DFT results

Formula  Symmetry  Functional  Permittivity at 633 nm (ε1)  Permittivity at 633 nm (ε2)
hexagonal GaNbTaC  P63mc  r2SCAN  7.5  16
Sr2Cu4GeAs3  P-4m2  r2SCAN  1.9  5.1
MgInSn2  P4/mmm  r2SCAN  -33  29
tetragonal BiLaCa  I4/mmm  r²SCAN+rVV10  9.1  9.2